DFT results

Formula  Symmetry  System  Functional  Bulk elastic modulus [GPa]  experiment
CaCN2  No. 12  -  PET-OMAD-S (machine-learned potential)  71  -
SiC  No. 65  +6.75% shear strain between [010] and [100]  PBE+D3(BJ)  114  unstrained SiC (β (cubic), F-43m): bulk modulus 224 GPa
zinc-blende GaN  No. 216  -  SevenNet-0 (machine-learned potential)  183  GaN (wurtzite, P63mc): bulk modulus 203 GPa
wurtzite ZnSe  P63mc  -  DFT-PBEsol  66  ZnSe (zincblende, F-43m): bulk modulus 64.7 GPa (low-temperature limit)